crystal, space group, system, method, QTAIM charge of the H atom with the defect in the +1 charge state [e], QTAIM charge of the H atom with the defect in the -1 charge state [e]
Al2SbAs, No. 115, "point defect H_i, alloy with an ordered atomic arrangement", r2SCAN+rVV10, -0.42, -0.78